DFT results

When Mg4RhCu (I422, No. 97) is calculated with r2SCAN, the shear modulus is 36 GPa and the Young's modulus E is 92 GPa. When MgGaF3 (R3m, No. 160) is calculated with DD-r2SCANH with spin-orbit coupling, the calculated band gap Eg is 6.1 eV. When Li2Ba3Te2F4 (I4/mmm) is calculated with r2SCAN, the volume per atom is 23 Å³/atom. When PON (P41, No. 76) is calculated with r2SCAN, the magnetic moment per atom is 0.0 μ_B/atom. We ran r2SCAN+rVV10 on ZnSiAs2 (Pna21, No. 33) and found that its magnetic moment per atom is 0.0 μ_B/atom. We ran r2SCAN's bands fitted to HSE06's (with spin-orbit coupling) on KMgSb (P4/nmm) and found that its HSE06+SOC band gap of the bands used is 1.68 eV. When Zn3Be2S5 (C2, No. 5) is calculated with HSE06, the calculated smallest valence-to-conduction band separation at the same k-point is 4.35 eV, the volumetric mass density is 3.56 g cm⁻³ and the energy relative to competing phases is 20 meV atom⁻¹. When Tb3Ge2ReO12 (C2/c, No. 15) (element: Ge) is calculated with r2SCAN, harmonic, the lowest zone-center optical phonon frequency from r2SCAN (imaginary modes shown as negative) is 83 cm^-1, the highest q = 0 phonon frequency from the analytic part of the r2SCAN dynamical matrix is 905 cm^-1, the minimum r2SCAN phonon frequency at cell-doubling zone-boundary points (negative if imaginary) is 52 cm^-1, the r2SCAN imaginary soft-mode frequency (most negative value, 0 if none) is 0 cm^-1, the ω_max (r2SCAN) is 909 cm^-1 and the mean phonon wavenumber at the r²SCAN level is 382 cm^-1. When CsLiGa2S2Cl4 (P31, No. 144) is calculated with HSE06, the formation energy from the elements is -1.5 eV per atom. We ran AMSET (r2SCAN's bands fitted to HSE06's, with spin-orbit coupling) on CO2 (P42/mnm, No. 136) (temperature: 300, bands: hse06, carriers: electrons, doping: 19) and found that its S (AMSET, ne = 10¹⁹ cm⁻³, T = 300 K) is -265 μV K⁻¹, its maximum n-type power factor along the best axis at room temperature (AMSET) is 2.8 μW/(cm K²) and its n-type power factor anisotropy at room temperature (AMSET, best-axis peak over worst-axis value at the same doping) is 1.2. When MgGe3Se6 (R3, No. 146) is calculated with r2SCAN+rVV10, the formation energy from the elements is -0.5 eV per atom. When GaAl11O17 (P63/mmc) is calculated with r2SCAN, the volumetric mass density is 3.44 g cm⁻³, the energy relative to competing phases is 62 meV atom⁻¹ and the atomization energy per atom is 6.26 eV per atom. When BaCaMgWN4 (P21/c, No. 14) is calculated with DD-r2SCANH with spin-orbit coupling, the DD-r2SCANH minimum direct gap minus fundamental gap is 0.08 eV. We ran a thermal average over PBEsol's bands (fitted to HSE06's, with spin-orbit coupling) on ordered Cd0.25Zn0.75Se (P-43m, No. 215) and found that its hole conductivity effective mass (HSE06 bands) is 0.749 m0. We ran r2SCAN on the (021) facet of Re2RuB6 (Cmcm, No. 63) and found that its E_vac − EF is 5.3 eV. When HgAsP (Pna21, No. 33) is calculated with r2SCAN, the formation energy from the elements is 0.0 eV per atom. We ran r2SCAN on NaFeS2 (Pna21) and found that its formation energy from the elements is -0.9 eV per atom. When (OF2)(PF5) (Pm, No. 6) is calculated with PBE0, the calculated smallest valence-to-conduction band separation at the same k-point is 7.41 eV, the volumetric mass density is 1.64 g cm⁻³ and the energy relative to competing phases is 30 meV atom⁻¹. When Pd12P2H5 (P4mm, No. 99) is calculated with anisotropic Eliashberg theory in PBEsol, the Tc (aniso. Eliashberg) is 2.0 K. When Ca2ScIn2GaO8 (C2/m, No. 12) is calculated with HSE06, the magnetic moment per atom is 0.0 μ_B/atom. We ran DD-RSH-CAM with spin-orbit coupling on Lu2O2Se (P-3m1) and found that its calculated band gap Eg is 3.4 eV. We ran r2SCAN+rVV10 on AuZn2AlPo4 (I-42m, No. 121) and found that its formation energy from the elements is -0.2 eV per atom. We ran r2SCAN on CuGa2 (Fm-3m, No. 225) and found that its shear modulus is 35 GPa and its Young's modulus E is 94 GPa. When Zn2BeSe2Br2 (P-4m2) is calculated with HSE06, the formation energy from the elements is -1.0 eV per atom.